Calculated properties

Pt8Ga2Sn in C2/m was studied in DFT-r2SCAN, where its mean Bader charge (Pt) equals -0.39 e, its mean Bader charge (Ga) equals 0.97 e and its mean Bader charge (Sn) equals 1.16 e. pyroxene-type FeGeO$_{3}$ was studied in r²SCAN+U, where its mean Bader charge (Fe) equals 1.51 e, its mean Bader charge (Ge) equals 2.45 e and its mean Bader charge (O) equals -1.32 e. Within DFT-r2SCAN, CaGeO$_{3}$ in P$\bar{1}$, #2 is found to have a mean Bader charge (Ca) of 1.65 e, a mean Bader charge (Ge) of 2.41 e and a mean Bader charge (O) of -1.35 e. Within r²SCAN+rVV10, MgAg$_{5}$Cl$_{12}$ in C2/m, #12 is found to have a mean Bader charge (Ag) of 0.84 e, a mean Bader charge (Mg) of 1.74 e and a mean Bader charge (Cl) of -0.50 e. Within DFT-r2SCAN, Ga$_{3}$Ir$_{4}$Cr in P4/mmm, #123 is found to have a mean Bader charge (Cr) of 1.08 e, a mean Bader charge (Ir) of -0.91 e and a mean Bader charge (Ga) of 0.86 e. IrFeRbO$_{6}$ in C2, #5 was studied in r²SCAN+U, where its mean Bader charge (Rb) equals 0.92 e, its mean Bader charge (Fe) equals 1.95 e, its mean Bader charge (Ir) equals 2.41 e and its mean Bader charge (O) equals -0.88 e. Within DFT-r2SCAN, RuMgGe in I4mm, #107 is found to have a mean Bader charge (Mg) of 1.60 e, a mean Bader charge (Ru) of -1.21 e and a mean Bader charge (Ge) of -0.39 e. Within r²SCAN+rVV10, Pr2USe5 in Pnma is found to have a mean Bader charge (Pr) of 1.88 e, a mean Bader charge (U) of 1.98 e and a mean Bader charge (Se) of -1.15 e. Within r²SCAN+rVV10, CsTiSeS2 in P-1 is found to have a mean Bader charge (Cs) of 0.83 e, a mean Bader charge (Ti) of 1.80 e, a mean Bader charge (Se) of -0.57 e and a mean Bader charge (S) of -1.03 e. Pt$_{3}$SrO$_{4}$ in Pm$\bar{3}$n, #223 was studied in DFT-r2SCAN, where its mean Bader charge (Sr) equals 1.59 e, its mean Bader charge (Pt) equals 0.81 e and its mean Bader charge (O) equals -1.00 e. Within DFT-r2SCAN, Ir$_{5}$Mo$_{4}$V in P4/mmm, #123 is found to have a mean Bader charge (V) of 1.18 e, a mean Bader charge (Mo) of 0.86 e and a mean Bader charge (Ir) of -0.93 e. RhPt$_{2}$S$_{4}$ in Imma, #74 was studied in DFT-r2SCAN, where its mean Bader charge (Pt) equals 0.33 e, its mean Bader charge (Rh) equals 0.58 e and its mean Bader charge (S) equals -0.31 e. AgIrTi$_{4}$ in P4/mmm, #123 was studied in DFT-r2SCAN, where its mean Bader charge (Ti) equals 0.71 e, its mean Bader charge (Ir) equals -1.81 e and its mean Bader charge (Ag) equals -1.04 e. Within DFT-r2SCAN, Al$_{3}$Fe$_{4}$Nb in P4/mmm, #123 is found to have a mean Bader charge (Nb) of 0.80 e, a mean Bader charge (Fe) of -1.21 e and a mean Bader charge (Al) of 1.35 e. Within r²SCAN+rVV10, MoTa$_{2}$SeS$_{5}$ in Cm, #8 is found to have a mean Bader charge (Ta) of 1.84 e, a mean Bader charge (Mo) of 1.24 e, a mean Bader charge (Se) of -0.65 e and a mean Bader charge (S) of -0.86 e. RuCa$_{6}$O$_{8}$ in Fm$\bar{3}$m, #225 was studied in DFT-r2SCAN, where its mean Bader charge (Ca) equals 1.54 e, its mean Bader charge (Ru) equals 1.73 e and its mean Bader charge (O) equals -1.37 e.